Computed values

Within r2SCAN+rVV10, KAlSiAs2 (P63mc) is found to have a volume of 24.4 Å³ per atom.

Within r2SCAN meta-GGA, TiNiGe (Pnma) is found to have a volume of 13.7 Å³ per atom.

AlScSiO5 (P21/c, no. 14) was studied in r2SCAN meta-GGA, where its volume equals 11.3 Å³ per atom.

Ru2TiO6 (Cmmm, no. 65) was studied in r2SCAN meta-GGA, where its volume equals 10.5 Å³ per atom.

ordered Mg0.8Hg0.2O (P21/m, no. 11) was studied in r2SCAN+rVV10, where its volume equals 10.8 Å³ per atom.

Within r2SCAN meta-GGA, ScAuO (P-1, no. 2) is found to have a volume of 14.9 Å³ per atom.

Within r2SCAN meta-GGA, PdCuO2 (Pmm2, no. 25) is found to have a volume of 11.7 Å³ per atom.

Within r2SCAN meta-GGA, MnTi6Ge (P-6m2, no. 187) is found to have a volume of 16.2 Å³ per atom.